Simulation summary

Task: estimate the r2SCAN+D3(BJ) result for C16H4Br4N4 [P-1, #2] (biaxial ε∥ = +1.2%, (100) plane).
Answer: computed band gap 1.66 eV

Q: What does r²SCAN give for Fr2KGaCl6 [Fm-3m]?
A: The energy of formation is -1.91 eV per atom.

Task: estimate the r2SCAN+D3(BJ) result for HfNb6C2N5 [Imm2, #44].
Answer: computed band gap 0.00 eV

Q: What does r²SCAN give for the titanium vanadium chromium nitride TiV2CrN4 [Imma, #74] (Imma-type order, 46% pairs of dissimilar atoms) (remark: doubtful)?
A: The net moment is 0.37 μB per atom.

Q: What does PBEsol give for Mo5W4 [P-3m1]?
A: The volume is 15.5 Å³ per atom.

Q: What does PBEsol give for the lutetium tin selenide Lu2SnSe [R-3m, #166]?
A: The energy of formation is -1.12 eV per atom.

Q: What does r2SCAN+D3(BJ) give for C16H4Cl4N4 [P-1] (+1% biaxial strain in the (001) plane)?
A: The lattice constant a is 5.811 Å, the lattice constant b is 6.187 Å, the lattice constant c is 10.23 Å, the density is 1.861 g/cm³, the mean distance to the nearest neighbour is 1.318 Å and the shortest distance from N to its first shell of neighbours is 1.293 Å.

Q: What does HSE06 give for Hf4NbS8Te2 [P3m1, #156] (under uniaxial strain of +1% in the [11-20] direction)?
A: The computed band gap is 0.00 eV.

Task: estimate the r²SCAN result for AgCu7 [P-6m2].
Answer: density 8.499 g/cm³, mean distance to the nearest neighbour 2.371 Å, lattice constant a 4.119 Å, lattice constant c 7.349 Å and mean distance from the Ag site to its 11 nearest neighbours 2.575 Å

Q: What does PBEsol give for the hafnium palladium nickel silicide HfPdNi2Si4 [Pm, #6] (under uniaxial strain of +1.2% in the [001] direction)?
A: The density of states within about 0.2 eV of the Fermi level is 0.446 states/eV per atom, the energy relative to the unstrained cell is 0.348 meV/atom and the uniaxial stress, positive in tension is 0.549 GPa.

Q: What does r²SCAN give for LiMgAsO4 [I-4, #82]?
A: The energy of formation is -2.16 eV per atom.

Task: estimate the LDA result for PbGeAs2 [I-42d, #122] (at 1 GPa).
Answer: computed band gap 0.00 eV

Task: estimate the Hartree-Fock result for NiMoO4 [Cmcm] (spins up-down-up-down).
Answer: computed band gap 13.22 eV
In experiments on NiMoO4 (C2/m), the band gap is 2.2 eV.

Task: estimate the BEEF-vdW result for intermetallic Y2Ru3Cu [R-3m, #166].
Answer: volume 17.8 Å³ per atom

Q: What does PBEsol+DMFT give for intermetallic MgNbCu4 [F-43m, #216]?
A: The largest lasting moment of a d shell in the paramagnet is 0.650 μB, the largest instantaneous moment of a d shell is 1.976 μB and the mass enhancement of the quasiparticles is 1.311.

Task: estimate the HSE06 result for Mg3LuAl2N3O3 [C2/m].
Answer: computed smallest direct gap 3.874 eV and hole mass (harmonic mean over directions) 0.442 m_e

Q: What does r2SCAN+rVV10 give for the tin oxide SnO [Pmn2_1, #31]?
A: The hole mass (harmonic mean over directions) is 0.719 m_e.

Task: estimate the PBEsol result for the iridium mercury selenide IrHgSe4 [P2/m, #10].
Answer: density of states within about 0.2 eV of the Fermi level 0.447 states/eV per atom, shear modulus (Hill average) 26.75 GPa, Young's modulus (Hill average) 68.20 GPa, Poisson's ratio (Hill average) 0.275, longitudinal speed of sound in a polycrystal 3.101 km/s and transverse speed of sound in a polycrystal 1.729 km/s

Task: estimate the r²SCAN result for zinc-blende SiGe (under uniaxial strain of +2% in the [001] direction).
Answer: mean electron mass 0.27 electron masses

Q: What does r2SCAN+rVV10 give for Ti4GaC2O [P-6m2, #187]?
A: The volume is 11.7 Å³ per atom.

Q: What does PET-OMat-S (machine-learned potential) give for Cu2MoSe4 [Aem2] (remark: doubtful: it includes the strain energy of another functional's geometry)?
A: The energy relative to the I-42m order is 244.5 meV/atom.

Task: estimate the PBEsol result for Sr2FeAsO6 [I4/m] (spins ferromagnetic).
Answer: energy of formation -2.12 eV per atom

Task: estimate the PBEsol result for intermetallic Co5CuTi6 [Cmmm, #65] (biaxial ε∥ = +2%, (100) plane).
Answer: longest distance from Ti to its first shell of neighbours 2.637 Å and strain normal to the (100) plane -2.193 %

Q: What does r²SCAN give for the lanthanum vanadium oxide LaVO3 [Imma, #74]?
A: The largest spin moment on one atom is 1.493 μB.
When LaVO3 (phase not stated) is measured, the ordered moment is 1.3 μB (for V, C-type antiferromagnetic phase, approximate).